Simulation summary

With HSE06, we obtain for ordered Na<sub>0.5</sub>Li<sub>0.5</sub>TaS<sub>2</sub> (space group P-3m1) (-1.5% biaxial strain parallel to (0001)) a volume of 16.1 Å³ per atom.